Compound & System & Functional & Remark & Core-level Ta 4f7/2 binding-energy shift (relative to the substrate's own line) [eV] \\
\hline
distorted form of the adsorbate-free c-TaN(100) surface & surface Ta atom (bonded to 5 N, and to Si of the adsorbate; 0.6 Å below the adsorbate-free surface's top heavy atom) beside reacted SiH2I2 (split into H2ISi (on Ta) and I (on Ta)), surface coverage 0.65 nm⁻² & RPBE ΔSCF on r2SCAN+rVV10 geometries & its lab check passed, but had no case like this; the thin slab distorts; the surface is metastable, as it has a lower form; the slab is probably too thin, so it may be 0.4 eV off; other products may be lower & -0.31 \\